The neutral Ca vacancy in CuCaP (P63/mmc) (24-atom cell) was studied in WC, where its density of states N(E) averaged over approximately E_F ± 0.4 eV equals 0.239 states/eV per atom.
The (1 1 0) facet of ordered Ga0.5Al0.5N (P4/mmm) (16.6 Å film) was studied in PBEsol, where its EA equals 3.57 eV.
The (110) surface of SrCaTe2 (P4/mmm) (19.4 Å film) was studied in LDA, where its calculated lowest direct bandgap equals 1.657 eV.
A neutral C vacancy in Si3C (Imm2) (40-atom cell, Si-rich) was studied in PBEsol, where its defect formation enthalpy ΔH_f equals 0.63 eV.
Within LDA, the (1 1 1) facet of Ag3Ti (Pm-3m) (4.7 Å film) is found to have a work function Φ of 4.58 eV.
Within HSE06, ordered W0.5Mo0.5O3 (P4cc) is found to have a calculated largest energy gap near the Fermi level of 1.935 eV and a calculated occupied-unoccupied gap of 1.935 eV.
A sheet of In5GaSe3Te2S was studied in WC (remark: doubtful), where its EA equals 3.80 eV.
HfO2 (P42/nmc) was studied in vdW-DF-cx, where its ΔH_f equals -3.74 eV/atom. In the lab, HfO2 (monoclinic, P21/c) shows a formation enthalpy of -1144.7 kJ/mol (298 K).